Q: What does ωB97M-V/SMD//B3LYP-D4 give for the transition state for acid hydrolysis of the Ti-O bond of Ti(OH)3-OTi(OH)3 (a TiO2 cluster model) by H3O⁺ in water (3 further explicit waters, etchant at 1 mol/L, hydrolysis; at this point: Ti-O breaks)?
A: The central Ti atomic charge (IAO) is 1.40 e and the intrinsic atomic orbital (IAO) charge of the departing oxygen is -0.65 e.